- Ge1 Hf1 Si2 Ti1 V1 (Pmmn, orthorhombic): PET-OMat-S (machine-learned potential) (remark: doubtful: the cell and its end members may not have kept one structure) Ti<sub>2</sub>VSi<sub>2</sub>Ge–Hf<sub>2</sub>VSi<sub>2</sub>Ge mixing energy (Cmmm endmembers as reference) 9.865 meV per atom